crystal & symmetry & functional & Hill shear modulus [GPa] & Hill Young's modulus E$_H$ [GPa] & c$_{11}$ [GPa] & c$_{12}$ [GPa] & c$_{13}$ [GPa] & c$_{33}$ [GPa] \\
\hline
tetragonal RuCoGa$_2$ & P4/mmm & PET-OMAD-S (machine-learned potential) & 87.45 & 227.6 & 271.6 & 153.6 & 142.8 & 299.1 \\